Calculated properties

Co-Tc compound CoTc3 [Pm-3m, no. 221]
functional: WC
density of states within about 0.4 eV of the Fermi energy: 1.015 states/eV per atom
mixing energy relative to Tc and Co in the Fm-3m structure: -34.71 meV atom⁻¹